First-principles data

Q: What does DFT (r2SCAN) give for the 57Fe Mössbauer spectrum of LiSm2FeO6 (R-3) (remark: 4f moments left out)?
A: The isomer shift against α-iron (Fe) is -0.36 mm/s, the quadrupole splitting (Fe) is 0.08 mm/s, the field gradient Vzz (Fe) is 0.45 ×10²¹ V/m², the field gradient's asymmetry (Fe) is 0.16 and the spin moment in atomic sphere (Fe) is 2.39 μB.

Q: What does DFT (r2SCAN) give for rhombohedral Sc₄Cu₂GaAl (R3̄m)?
A: The colour CIELAB (L*) is 75, the colour CIELAB (a*) is -2, the colour CIELAB (b*) is 6 and the colour CIELAB (C*) is 6.

Q: What does DFT (r2SCAN) give for tetragonal Hf₂Ir₂Au (P4/mbm)?
A: The permittivity at 633 nm (ε1) is 1.5 and the permittivity at 633 nm (ε2) is 19.

Q: What does DFT (r2SCAN) give for tetragonal GdLuCu₂O₂S₂ (P4mm)?
A: The electron effective mass is 0.35 m_e.

Q: What does r2SCAN+U shifted to the HSE06 gap give for trigonal KSrFeF₆ (P312)?
A: The refractive index at long wavelengths is 1.45, the electronic permittivity is 2.09, the refractive index at 589 nm is 1.46, the birefringence at long wavelengths is 0.011, the birefringence at 589 nm is 0.011 and the Abbe number is 57.

Q: What does DFT (r2SCAN) give for tetragonal Hf₂AlGe₄ (P4̄m2)?
A: The mean interband ε2 from 800 to 2500 nm is 36.

Q: What does DFT (r2SCAN) give for tetragonal MgIn₆Ga (P4/mmm)?
A: The volume is 24.3 Å³/atom.

Q: What does DFT (r2SCAN) give for cubic Ta₂WFe (Fm3̄m)?
A: The plasma frequency is 3.88 eV, the rms Fermi velocity is 4.23 ×10⁵ m/s and the resistivity times mean free path is 15.4 ×10⁻¹⁶ Ω m².